DFT results

Within SevenNet-l3i5 (machine-learned potential), intermetallic MnCo₆ (#63) is found to have a V/N of 11.3 Å^3/atom.